transition-state theory on RPBE with PBEsol's prefactor predicts that an individual Cr adatom at the Pt(111) B-step with triangular microfacets (remark: the same calculation in r2SCAN+rVV10 missed its lab check on barriers; the saddle is unconfirmed) has a jump rate per path over the step edge to the lower terrace at 25 °C of 91000 s⁻¹, a jump rate per path over the step edge to the lower terrace at 100 °C of 2.9e+06 s⁻¹, a jump rate per path over the step edge to the lower terrace at 250 °C of 1.4e+08 s⁻¹ and a jump rate per path over the step edge to the lower terrace at 400 °C of 1.3e+09 s⁻¹.